Relaxed structures from a DFT study of N on O's site next to W on In's site in In2O3 (Ia-3)

They can include metastable forms and reference structures, such as a clean host or a free molecule. Learned potentials proposed many of the starting structures, and made any amorphous part.

A periodic cell (In63NO95W, charge +4), relaxed in HSE06:
160
Lattice="-10.1395 0 10.1395 -10.1395 0 -10.1395 0 -10.1395 -10.1395" pbc="T T T"
O -8.936 -9.037 -16.744
O -11.701 -8.932 -16.31
In -10.143 -7.607 -15.55
In -7.582 -9.812 -15.235
O -13.66 -8.952 -14.108
O -9.043 -8.556 -13.92
O -11.247 -6.66 -13.928
O -6.267 -9.041 -13.653
In -12.774 -7.604 -12.75
In -7.528 -7.601 -12.731
In -10.483 -5.031 -12.722
O -11.267 -9.02 -11.49
O -14.056 -8.583 -11.359
O -3.969 -8.577 -11.35
O -6.225 -6.631 -11.355
O -9.032 -6.208 -11.422
O -11.27 -3.625 -11.322
O -8.73 -8.752 -11.175
O -11.569 -6.48 -11.195
W -10.18 -7.646 -10.678
In -12.829 -9.901 -10.158
In -7.481 -5.321 -10.159
In -2.536 -9.801 -10.141
In -12.709 -4.68 -10.1
In -15.205 -7.58 -9.814
In -5.078 -7.629 -9.816
In -10.153 -2.55 -9.799
O -6.699 -8.934 -9.053
O -13.593 -6.265 -9.064
O -16.717 -8.955 -9.027
O -3.567 -6.254 -9.027
O -8.626 -4.04 -8.988
O -11.701 -1.2 -9.031
O -1.128 -8.574 -8.927
N -10.647 -8.144 -8.927
O -9.632 -7.065 -8.895
O -14.112 -3.495 -8.933
O -13.911 -8.988 -8.592
O -3.904 -9.023 -8.588
O -16.381 -6.188 -8.587
O -6.375 -6.217 -8.59
O -11.354 -3.93 -8.561
O -8.943 -1.171 -8.571
In -15.539 -10.138 -7.61
In -17.734 -7.603 -7.604
In -2.552 -7.608 -7.604
In -12.684 -7.546 -7.567
In -14.876 -5.055 -7.601
In -4.734 -5.061 -7.613
In -12.691 -2.508 -7.595
In -7.59 -2.542 -7.602
In -10.476 -0.005 -7.603
In -7.537 -7.657 -7.518
In -9.879 -4.965 -7.484
O -6.271 -3.971 -6.656
O -8.905 -9.023 -6.596
O -11.347 -6.165 -6.598
O -1.207 -6.177 -6.61
O -16.41 -3.967 -6.633
O -14.013 -1.111 -6.633
O -11.681 -8.94 -6.27
O -16.307 -8.578 -6.273
O -6.146 -8.613 -6.261
O -14.102 -6.617 -6.278
O -3.975 -6.624 -6.274
O -8.589 -6.252 -6.294
O -11.251 -1.562 -6.253
O -18.723 -6.283 -6.169
O -13.644 -3.87 -6.183
O -3.512 -3.857 -6.196
O -9.008 -3.475 -6.238
O -6.616 -1.205 -6.195
In -10.136 -7.603 -5.39
In -15.212 -2.54 -5.418
In -5.065 -2.531 -5.421
In -2.551 -5.392 -5.098
In -17.742 -4.734 -5.087
In -7.599 -4.723 -5.073
In -12.681 -0.342 -5.091
In -7.592 -9.829 -5.035
In -12.688 -5.391 -5.042
In -15.183 -7.618 -4.746
In -5.093 -7.589 -4.74
In -10.148 -2.531 -4.717
O -13.625 -8.941 -3.973
O -16.769 -6.265 -3.962
O -6.661 -6.27 -3.977
O -1.564 -3.883 -3.966
O -8.565 -1.195 -3.975
O -9.03 -8.587 -3.869
O -11.249 -6.624 -3.87
O -11.692 -3.863 -3.95
O -16.331 -3.504 -3.884
O -6.18 -3.503 -3.885
O -14.09 -1.572 -3.888
O -3.955 -1.564 -3.887
O -6.27 -9.013 -3.508
O -14.014 -6.198 -3.513
O -3.883 -6.16 -3.521
O -19.057 -4.011 -3.471
O -8.94 -3.938 -3.495
O -11.364 -1.071 -3.477
In -15.521 -5.047 -2.582
In -12.685 -2.563 -2.555
In -17.742 -2.519 -2.552
In -9.784 -0.063 -2.603
In -14.907 -0.033 -2.588
In -12.662 -7.601 -2.527
In -7.621 -7.61 -2.524
In -10.468 -5.066 -2.516
In -5.437 -5.06 -2.54
In -7.584 -2.529 -2.545
In -2.554 -2.544 -2.548
In -4.708 -0.008 -2.543
O -11.341 -9.021 -1.554
O -8.939 -6.19 -1.552
O -14.01 -3.966 -1.568
O -3.862 -3.987 -1.561
O -16.416 -1.112 -1.569
O -6.283 -1.079 -1.557
O -6.172 -6.634 -1.213
O -11.243 -3.466 -1.191
O -19.181 -1.606 -1.189
O -9.013 -1.454 -1.188
O -13.68 -1.23 -1.156
O -8.58 -8.962 -1.1
O -11.703 -6.25 -1.1
O -6.638 -3.856 -1.117
O -16.751 -3.849 -1.147
O -3.504 -1.215 -1.119
In -10.142 -7.606 -0.325
In -15.214 -2.54 -0.348
In -5.072 -2.532 -0.345
In -7.607 -5.409 0.001
In -12.673 -4.721 0.004
In -7.584 -0.385 0.044
In -17.747 -0.35 0.004
In -10.131 -2.52 0.34
O -8.581 -3.872 1.109
O -11.66 -1.028 1.129
O -9.017 -6.638 1.212
O -14.086 -3.485 1.189
O -16.328 -1.579 1.188
O -6.176 -1.572 1.206
O -11.337 -3.898 1.568
O -8.93 -1.141 1.577
In -9.806 -5.068 2.536
In -7.597 -2.563 2.547
In -12.675 -2.515 2.538
In -5.402 -0.027 2.535
In -10.4 -0.04 2.609
O -14 -1.091 3.482
O -9.031 -3.517 3.89
O -11.25 -1.565 3.88
O -6.638 -1.206 3.958
In -12.669 -0.336 5.062
In -10.138 -2.539 5.413
O -8.591 -1.214 6.193
O -11.34 -1.135 6.641
In -9.813 -0.007 7.623

A periodic cell (In63NO95W, charge +2), relaxed in HSE06:
160
Lattice="-10.1395 0 10.1395 -10.1395 0 -10.1395 0 -10.1395 -10.1395" pbc="T T T"
O -8.933 -9.023 -16.778
O -11.7 -8.943 -16.329
In -10.138 -7.606 -15.553
In -7.603 -9.805 -15.212
O -13.637 -8.94 -14.085
O -9.036 -8.581 -14.013
O -11.254 -6.633 -14
O -6.267 -9.029 -13.65
In -4.73 -10.136 -12.671
In -12.675 -7.599 -12.662
In -7.6 -7.603 -12.691
In -10.478 -5.072 -12.674
O -8.936 -6.186 -11.709
O -11.332 -9.028 -11.613
O -11.254 -3.507 -11.354
O -8.559 -8.949 -11.277
O -14.092 -8.583 -11.328
O -3.955 -8.581 -11.329
O -6.187 -6.639 -11.336
O -11.686 -6.291 -11.22
In -10.095 -7.615 -10.502
In -12.712 -9.833 -10.16
In -2.533 -9.802 -10.14
In -7.606 -5.409 -10.15
In -12.669 -4.728 -10.139
In -15.203 -7.592 -9.803
In -5.067 -7.602 -9.802
In -10.14 -2.535 -9.801
O -16.744 -8.941 -9.03
O -6.651 -8.935 -9.01
O -1.115 -8.576 -8.955
O -13.61 -6.291 -9.01
O -3.507 -6.265 -9.019
O -8.576 -3.888 -9.022
O -11.703 -1.196 -9.023
O -9.05 -6.66 -8.942
O -14.098 -3.51 -8.947
O -11.011 -8.814 -8.793
O -13.95 -9.029 -8.576
O -3.888 -9.024 -8.572
O -16.395 -6.177 -8.579
O -6.272 -6.175 -8.584
O -11.337 -3.953 -8.579
O -8.934 -1.12 -8.576
In -5.42 -10.138 -7.605
In -17.736 -7.601 -7.605
In -7.59 -7.572 -7.62
In -2.534 -7.612 -7.607
In -14.866 -5.062 -7.606
In -9.809 -5.068 -7.609
In -4.731 -5.079 -7.601
In -12.675 -2.529 -7.605
In -7.597 -2.542 -7.606
In -10.475 -0.002 -7.606
In -12.713 -7.609 -7.546
O -9.111 -9.12 -6.703
O -11.35 -6.203 -6.644
O -1.201 -6.183 -6.636
O -16.413 -3.95 -6.635
O -6.258 -3.964 -6.628
O -14.026 -1.112 -6.634
O -16.309 -8.581 -6.274
O -6.264 -8.573 -6.252
O -14.111 -6.626 -6.25
O -3.968 -6.64 -6.264
O -9.019 -3.526 -6.261
O -11.253 -1.566 -6.259
O -11.688 -8.972 -6.223
O -18.715 -6.256 -6.19
O -8.592 -6.313 -6.193
O -13.648 -3.872 -6.188
O -3.481 -3.857 -6.194
O -6.606 -1.2 -6.184
In -10.177 -7.581 -5.391
In -15.207 -2.535 -5.41
In -5.068 -2.544 -5.401
In -12.694 -5.398 -5.056
In -2.532 -5.418 -5.071
In -17.742 -4.73 -5.068
In -7.609 -4.736 -5.069
In -12.67 -0.338 -5.071
In -7.565 -9.816 -5.019
In -15.226 -7.597 -4.72
In -5.071 -7.599 -4.722
In -10.136 -2.534 -4.726
O -13.651 -8.92 -3.952
O -16.78 -6.264 -3.958
O -6.64 -6.267 -3.961
O -11.702 -3.873 -3.957
O -1.549 -3.854 -3.992
O -9.009 -8.588 -3.936
O -11.27 -6.63 -3.869
O -16.327 -3.501 -3.878
O -6.183 -3.509 -3.869
O -14.095 -1.56 -3.877
O -3.949 -1.552 -3.885
O -8.571 -1.199 -3.937
O -6.252 -9.016 -3.492
O -14.02 -6.18 -3.499
O -3.87 -6.18 -3.503
O -19.075 -3.96 -3.499
O -8.946 -3.955 -3.5
O -11.336 -1.105 -3.487
In -12.686 -2.545 -2.552
In -2.536 -2.54 -2.554
In -12.687 -7.594 -2.519
In -7.604 -7.595 -2.536
In -15.559 -5.07 -2.537
In -10.482 -5.071 -2.535
In -5.412 -5.068 -2.533
In -17.741 -2.54 -2.522
In -7.604 -2.543 -2.53
In -14.863 -0.006 -2.537
In -9.799 -0.003 -2.53
O -11.336 -9.037 -1.589
O -8.946 -6.186 -1.569
O -14.021 -3.958 -1.572
O -3.868 -3.959 -1.569
O -16.405 -1.112 -1.565
O -6.262 -1.118 -1.567
O -6.181 -6.63 -1.198
O -11.274 -3.51 -1.196
O -19.175 -1.56 -1.202
O -8.572 -8.943 -1.136
O -11.702 -6.267 -1.111
O -16.78 -3.876 -1.116
O -6.638 -3.872 -1.106
O -9.025 -1.562 -1.142
O -13.644 -1.22 -1.111
O -3.495 -1.2 -1.131
In -15.227 -2.543 -0.353
In -10.136 -7.608 -0.345
In -5.065 -2.539 -0.345
In -7.604 -5.406 0.001
In -12.697 -4.742 -0.016
In -17.742 -0.336 -0.001
In -7.578 -0.326 -0.024
In -10.163 -2.571 0.319
O -8.591 -3.838 1.123
O -9.019 -6.618 1.191
O -14.114 -3.516 1.18
O -16.309 -1.561 1.201
O -6.216 -1.562 1.19
O -11.716 -1.142 1.183
O -11.348 -3.919 1.574
N -9.046 -0.946 1.67
In -9.806 -5.072 2.539
In -12.733 -2.545 2.487
In -7.595 -2.545 2.544
W -10.358 -0.055 2.485
In -15.54 -0.001 2.534
O -13.951 -1.111 3.509
O -11.024 -1.35 3.69
O -9.048 -3.49 3.876
O -6.65 -1.187 3.952
In -12.703 -0.286 5.08
In -10.097 -2.541 5.429
O -8.564 -1.197 6.198
O -11.327 -1.116 6.523
In -9.8 0 7.594

A periodic cell (In63NO95W, charge +4), relaxed in DD-r2SCAN (23.2% exact exchange):
160
Lattice="-10.079 0 10.079 -10.079 0 -10.079 0 -10.079 -10.079" pbc="T T T"
O -8.881 -8.985 -16.645
O -11.632 -8.876 -16.209
In -10.081 -7.561 -15.455
In -7.536 -9.752 -15.142
O -13.578 -8.895 -14.025
O -8.991 -8.501 -13.834
O -11.176 -6.622 -13.84
O -6.231 -8.988 -13.569
In -12.696 -7.558 -12.671
In -7.484 -7.553 -12.652
In -10.417 -5 -12.646
O -11.201 -8.961 -11.422
O -8.974 -6.171 -11.36
O -13.972 -8.532 -11.289
O -3.948 -8.524 -11.284
O -6.185 -6.589 -11.286
O -11.197 -3.6 -11.257
O -8.674 -8.704 -11.104
O -11.501 -6.433 -11.12
W -10.116 -7.598 -10.609
In -12.75 -9.842 -10.094
In -2.521 -9.742 -10.079
In -7.436 -5.287 -10.095
In -12.63 -4.657 -10.043
In -5.046 -7.58 -9.756
In -15.114 -7.535 -9.754
In -10.091 -2.535 -9.741
O -16.618 -8.899 -8.975
O -6.659 -8.874 -9.002
O -13.511 -6.233 -9.01
O -3.542 -6.217 -8.975
O -11.631 -1.195 -8.98
O -1.117 -8.523 -8.872
N -10.577 -8.091 -8.863
O -8.575 -4.01 -8.937
O -14.028 -3.476 -8.88
O -9.557 -7.01 -8.832
O -3.877 -8.97 -8.535
O -13.826 -8.938 -8.536
O -6.335 -6.173 -8.534
O -16.285 -6.148 -8.534
O -11.289 -3.913 -8.512
O -8.888 -1.16 -8.519
In -15.445 -10.077 -7.563
In -17.628 -7.557 -7.558
In -2.535 -7.562 -7.558
In -14.785 -5.025 -7.557
In -4.706 -5.03 -7.566
In -12.614 -2.494 -7.552
In -7.546 -2.526 -7.556
In -10.412 -0.004 -7.558
In -7.495 -7.607 -7.476
In -12.611 -7.503 -7.516
In -9.82 -4.939 -7.441
O -8.85 -8.97 -6.556
O -11.282 -6.128 -6.558
O -1.2 -6.136 -6.57
O -16.311 -3.944 -6.596
O -6.236 -3.949 -6.616
O -13.927 -1.101 -6.596
O -8.538 -6.214 -6.25
O -11.611 -8.887 -6.228
O -6.108 -8.559 -6.225
O -16.206 -8.526 -6.237
O -14.022 -6.575 -6.239
O -3.953 -6.585 -6.238
O -3.49 -3.832 -6.155
O -8.958 -3.452 -6.203
O -11.182 -1.552 -6.218
O -6.577 -1.198 -6.154
O -18.609 -6.246 -6.129
O -13.56 -3.845 -6.144
In -10.075 -7.557 -5.356
In -15.12 -2.524 -5.387
In -5.034 -2.516 -5.388
In -2.535 -5.359 -5.066
In -17.633 -4.705 -5.057
In -12.607 -0.339 -5.061
In -7.545 -9.769 -5.004
In -12.612 -5.358 -5.01
In -7.555 -4.693 -5.042
In -15.094 -7.571 -4.715
In -5.062 -7.543 -4.712
In -10.087 -2.514 -4.69
O -13.542 -8.885 -3.951
O -6.621 -6.234 -3.956
O -8.515 -1.188 -3.952
O -16.668 -6.227 -3.939
O -1.552 -3.859 -3.944
O -11.621 -3.837 -3.929
O -16.229 -3.481 -3.859
O -6.141 -3.48 -3.859
O -14.009 -1.563 -3.863
O -3.932 -1.555 -3.86
O -8.978 -8.535 -3.842
O -11.178 -6.583 -3.843
O -6.233 -8.96 -3.485
O -13.928 -6.157 -3.489
O -3.857 -6.121 -3.498
O -8.885 -3.916 -3.474
O -11.3 -1.058 -3.454
O -18.937 -3.99 -3.449
In -15.428 -5.015 -2.565
In -9.726 -0.06 -2.587
In -14.816 -0.031 -2.57
In -12.586 -7.555 -2.51
In -7.574 -7.563 -2.508
In -10.405 -5.035 -2.5
In -5.403 -5.028 -2.526
In -17.633 -2.501 -2.537
In -12.609 -2.547 -2.54
In -7.54 -2.512 -2.528
In -2.536 -2.529 -2.531
In -4.68 -0.008 -2.528
O -3.835 -3.967 -1.553
O -13.924 -3.944 -1.556
O -16.318 -1.1 -1.558
O -11.275 -8.97 -1.544
O -8.883 -6.149 -1.542
O -6.248 -1.068 -1.55
O -6.13 -6.594 -1.207
O -11.173 -3.444 -1.185
O -19.066 -1.596 -1.184
O -8.964 -1.447 -1.183
O -8.528 -8.904 -1.089
O -11.632 -6.215 -1.09
O -16.652 -3.822 -1.137
O -6.597 -3.83 -1.107
O -13.595 -1.224 -1.146
O -3.482 -1.209 -1.109
In -10.08 -7.56 -0.323
In -15.122 -2.524 -0.344
In -5.041 -2.517 -0.343
In -7.559 -5.376 0.002
In -12.596 -4.693 0.006
In -7.539 -0.377 0.041
In -17.641 -0.346 0.005
In -10.068 -2.504 0.338
O -8.528 -3.845 1.1
O -11.586 -1.023 1.123
O -8.965 -6.597 1.207
O -14.004 -3.462 1.185
O -16.227 -1.569 1.184
O -6.135 -1.56 1.198
O -11.269 -3.877 1.56
O -8.872 -1.128 1.568
In -9.747 -5.037 2.521
In -12.598 -2.5 2.524
In -7.549 -2.546 2.53
In -5.37 -0.024 2.519
In -10.334 -0.044 2.6
O -13.913 -1.082 3.462
O -8.977 -3.494 3.864
O -11.18 -1.56 3.858
O -6.599 -1.199 3.936
In -12.592 -0.335 5.034
In -10.075 -2.524 5.382
O -8.538 -1.208 6.153
O -11.272 -1.125 6.603
In -9.754 -0.006 7.578

A periodic cell (In63NO95W, charge +2), relaxed in DD-r2SCAN (23.2% exact exchange):
160
Lattice="-10.079 0 10.079 -10.079 0 -10.079 0 -10.079 -10.079" pbc="T T T"
O -8.88 -8.971 -16.677
O -11.633 -8.887 -16.227
In -10.079 -7.56 -15.459
In -7.559 -9.745 -15.12
O -13.557 -8.885 -14.003
O -8.986 -8.527 -13.926
O -11.186 -6.594 -13.914
O -6.233 -8.977 -13.567
In -4.703 -10.074 -12.596
In -12.6 -7.555 -12.587
In -7.557 -7.556 -12.613
In -10.417 -5.041 -12.597
O -8.884 -6.145 -11.637
O -11.267 -8.977 -11.546
O -14.012 -8.53 -11.262
O -3.937 -8.528 -11.263
O -6.149 -6.599 -11.269
O -11.186 -3.485 -11.287
O -8.51 -8.892 -11.204
O -11.62 -6.254 -11.15
In -10.04 -7.568 -10.435
In -12.638 -9.771 -10.098
In -2.519 -9.743 -10.078
In -7.563 -5.376 -10.087
In -12.595 -4.699 -10.078
In -5.039 -7.555 -9.742
In -15.114 -7.546 -9.743
In -10.081 -2.519 -9.741
O -16.647 -8.886 -8.977
O -6.613 -8.879 -8.957
O -13.53 -6.255 -8.959
O -3.488 -6.229 -8.966
O -8.527 -3.861 -8.969
O -11.635 -1.19 -8.971
O -1.107 -8.524 -8.897
O -9.001 -6.619 -8.883
O -14.018 -3.488 -8.891
O -10.953 -8.75 -8.742
O -13.867 -8.977 -8.523
O -3.864 -8.972 -8.52
O -16.3 -6.136 -8.526
O -6.239 -6.136 -8.53
O -11.273 -3.932 -8.526
O -8.88 -1.11 -8.523
In -5.389 -10.077 -7.557
In -17.632 -7.556 -7.559
In -2.521 -7.566 -7.56
In -7.549 -7.528 -7.571
In -14.777 -5.033 -7.559
In -9.752 -5.036 -7.561
In -4.706 -5.048 -7.554
In -12.601 -2.513 -7.558
In -7.553 -2.525 -7.559
In -10.414 -0.001 -7.56
In -12.632 -7.563 -7.507
O -9.052 -9.058 -6.658
O -11.284 -6.163 -6.603
O -1.198 -6.142 -6.596
O -16.316 -3.932 -6.594
O -6.224 -3.942 -6.587
O -13.942 -1.102 -6.593
O -11.615 -8.92 -6.183
O -16.21 -8.528 -6.237
O -6.224 -8.522 -6.216
O -14.026 -6.589 -6.216
O -3.949 -6.601 -6.228
O -3.463 -3.833 -6.151
O -8.969 -3.502 -6.224
O -11.185 -1.556 -6.222
O -8.541 -6.274 -6.15
O -18.605 -6.22 -6.149
O -13.567 -3.847 -6.147
O -6.569 -1.193 -6.143
In -10.115 -7.534 -5.356
In -15.118 -2.52 -5.376
In -5.04 -2.527 -5.367
In -7.525 -9.757 -4.992
In -12.619 -5.366 -5.026
In -2.52 -5.385 -5.039
In -17.639 -4.702 -5.036
In -7.565 -4.707 -5.037
In -12.596 -0.335 -5.04
In -15.136 -7.551 -4.692
In -5.043 -7.555 -4.693
In -10.077 -2.517 -4.697
O -1.543 -3.829 -3.97
O -13.569 -8.863 -3.932
O -8.96 -8.536 -3.906
O -16.682 -6.227 -3.936
O -6.602 -6.231 -3.938
O -11.633 -3.848 -3.935
O -16.229 -3.478 -3.851
O -14.016 -1.55 -3.85
O -3.929 -1.542 -3.858
O -8.521 -1.192 -3.915
O -11.202 -6.59 -3.841
O -6.145 -3.487 -3.843
O -6.219 -8.966 -3.47
O -13.937 -6.139 -3.477
O -3.847 -6.142 -3.48
O -18.962 -3.938 -3.478
O -8.892 -3.933 -3.477
O -11.273 -1.096 -3.465
In -7.56 -7.55 -2.519
In -12.614 -7.547 -2.502
In -15.468 -5.039 -2.52
In -10.421 -5.04 -2.519
In -5.38 -5.038 -2.517
In -17.637 -2.524 -2.507
In -12.613 -2.53 -2.536
In -7.56 -2.527 -2.514
In -2.522 -2.523 -2.537
In -14.778 -0.005 -2.52
In -9.742 -0.001 -2.514
O -11.273 -8.984 -1.577
O -8.892 -6.145 -1.559
O -13.938 -3.936 -1.561
O -3.844 -3.937 -1.56
O -16.311 -1.102 -1.554
O -6.226 -1.109 -1.56
O -6.143 -6.591 -1.191
O -11.206 -3.487 -1.19
O -19.065 -1.551 -1.196
O -8.523 -8.887 -1.124
O -11.633 -6.23 -1.1
O -16.683 -3.85 -1.106
O -6.6 -3.846 -1.096
O -8.974 -1.55 -1.135
O -13.562 -1.214 -1.099
O -3.475 -1.193 -1.12
In -10.077 -7.562 -0.341
In -15.138 -2.527 -0.348
In -5.035 -2.523 -0.342
In -7.56 -5.373 0.001
In -12.622 -4.713 -0.013
In -17.638 -0.333 0.001
In -7.53 -0.321 -0.026
In -10.104 -2.555 0.316
O -8.539 -3.812 1.112
O -8.97 -6.578 1.187
O -14.032 -3.493 1.178
O -16.21 -1.551 1.198
O -6.177 -1.553 1.184
O -11.645 -1.132 1.179
O -11.282 -3.896 1.566
N -8.992 -0.936 1.666
In -9.75 -5.042 2.524
In -12.655 -2.53 2.48
In -7.546 -2.534 2.529
W -10.301 -0.055 2.472
In -15.447 0 2.52
O -13.869 -1.101 3.488
O -10.966 -1.351 3.676
O -8.997 -3.468 3.849
O -6.613 -1.183 3.931
In -12.628 -0.287 5.051
In -10.042 -2.526 5.395
O -8.516 -1.191 6.156
O -11.262 -1.106 6.491
In -9.745 0 7.55

A periodic cell (In63NO95W, charge +4), relaxed in r2SCAN:
160
Lattice="-10.1569 0 10.1569 -10.1569 0 -10.1569 0 -10.1569 -10.1569" pbc="T T T"
O -8.951 -9.053 -16.775
O -11.722 -8.947 -16.337
In -10.159 -7.62 -15.576
In -7.595 -9.826 -15.258
O -13.681 -8.966 -14.131
O -11.265 -6.673 -13.951
O -9.058 -8.568 -13.945
O -6.278 -9.054 -13.671
In -12.791 -7.618 -12.767
In -7.545 -7.61 -12.747
In -10.497 -5.041 -12.742
O -11.287 -9.029 -11.515
O -9.043 -6.219 -11.45
O -14.081 -8.596 -11.375
O -3.976 -8.589 -11.369
O -6.232 -6.641 -11.371
O -11.284 -3.625 -11.343
O -8.739 -8.773 -11.187
O -11.592 -6.48 -11.206
W -10.194 -7.656 -10.692
In -12.85 -9.916 -10.173
In -2.54 -9.817 -10.157
In -7.492 -5.33 -10.173
In -12.726 -4.694 -10.122
In -15.232 -7.593 -9.828
In -5.084 -7.639 -9.83
In -10.168 -2.555 -9.817
O -6.71 -8.945 -9.069
O -13.616 -6.279 -9.078
O -16.749 -8.969 -9.042
O -3.567 -6.264 -9.043
O -8.639 -4.042 -9.006
O -11.722 -1.203 -9.048
O -1.127 -8.588 -8.942
N -10.671 -8.163 -8.934
O -9.631 -7.061 -8.903
O -14.135 -3.501 -8.95
O -13.938 -9.005 -8.6
O -3.908 -9.039 -8.599
O -16.41 -6.197 -8.598
O -6.379 -6.223 -8.598
O -11.374 -3.942 -8.577
O -8.958 -1.171 -8.584
In -15.565 -10.155 -7.621
In -17.764 -7.615 -7.616
In -12.704 -7.561 -7.578
In -2.554 -7.62 -7.616
In -14.898 -5.064 -7.615
In -4.741 -5.069 -7.624
In -12.712 -2.514 -7.611
In -7.603 -2.547 -7.615
In -10.493 -0.005 -7.616
In -7.555 -7.665 -7.535
In -9.895 -4.979 -7.5
O -6.281 -3.978 -6.666
O -8.92 -9.037 -6.607
O -11.367 -6.177 -6.609
O -1.207 -6.186 -6.623
O -16.436 -3.974 -6.648
O -14.036 -1.111 -6.648
O -11.703 -8.957 -6.276
O -16.334 -8.591 -6.283
O -6.157 -8.624 -6.272
O -14.128 -6.629 -6.286
O -3.982 -6.636 -6.284
O -8.602 -6.261 -6.298
O -9.025 -3.479 -6.251
O -11.269 -1.566 -6.265
O -18.752 -6.293 -6.178
O -13.663 -3.876 -6.193
O -3.515 -3.863 -6.204
O -6.63 -1.206 -6.203
In -10.153 -7.615 -5.397
In -15.237 -2.544 -5.43
In -5.073 -2.535 -5.429
In -2.555 -5.402 -5.104
In -17.77 -4.74 -5.096
In -7.613 -4.73 -5.08
In -12.703 -0.343 -5.1
In -7.603 -9.843 -5.044
In -12.71 -5.401 -5.05
In -15.211 -7.63 -4.75
In -5.1 -7.601 -4.747
In -10.165 -2.534 -4.725
O -13.647 -8.955 -3.979
O -16.799 -6.274 -3.968
O -6.674 -6.281 -3.983
O -11.712 -3.869 -3.958
O -1.565 -3.89 -3.973
O -8.58 -1.196 -3.982
O -9.045 -8.6 -3.873
O -11.267 -6.636 -3.874
O -16.356 -3.506 -3.891
O -6.19 -3.506 -3.89
O -14.115 -1.577 -3.895
O -3.961 -1.568 -3.891
O -6.279 -9.027 -3.51
O -14.037 -6.207 -3.515
O -3.888 -6.17 -3.523
O -19.085 -4.018 -3.475
O -8.955 -3.945 -3.5
O -11.386 -1.07 -3.481
In -15.548 -5.054 -2.585
In -12.706 -2.567 -2.56
In -17.77 -2.521 -2.557
In -2.555 -2.549 -2.551
In -9.802 -0.059 -2.606
In -14.93 -0.032 -2.591
In -12.683 -7.614 -2.529
In -7.633 -7.622 -2.527
In -10.486 -5.074 -2.519
In -5.445 -5.068 -2.545
In -7.598 -2.531 -2.548
In -4.716 -0.007 -2.547
O -11.361 -9.038 -1.557
O -8.953 -6.198 -1.555
O -14.033 -3.973 -1.57
O -3.867 -3.996 -1.566
O -16.443 -1.111 -1.571
O -6.294 -1.078 -1.562
O -6.18 -6.646 -1.214
O -11.262 -3.471 -1.194
O -19.212 -1.609 -1.192
O -9.032 -1.46 -1.192
O -13.699 -1.232 -1.159
O -8.593 -8.974 -1.099
O -11.723 -6.262 -1.1
O -16.782 -3.853 -1.149
O -6.65 -3.861 -1.117
O -3.507 -1.217 -1.119
In -10.158 -7.618 -0.326
In -15.239 -2.543 -0.348
In -5.08 -2.536 -0.345
In -7.618 -5.418 0.002
In -12.693 -4.728 0.006
In -7.599 -0.378 0.04
In -17.777 -0.349 0.005
In -10.147 -2.523 0.341
O -8.594 -3.876 1.11
O -11.678 -1.03 1.132
O -9.033 -6.649 1.215
O -14.11 -3.488 1.193
O -16.354 -1.582 1.192
O -6.185 -1.573 1.206
O -11.355 -3.904 1.573
O -8.943 -1.137 1.58
In -9.822 -5.075 2.541
In -7.608 -2.565 2.549
In -12.696 -2.517 2.543
In -5.413 -0.024 2.538
In -10.415 -0.04 2.618
O -14.023 -1.092 3.49
O -9.045 -3.519 3.895
O -11.267 -1.571 3.887
O -6.651 -1.207 3.964
In -12.689 -0.337 5.073
In -10.153 -2.544 5.424
O -8.603 -1.215 6.202
O -11.358 -1.135 6.654
In -9.829 -0.007 7.637
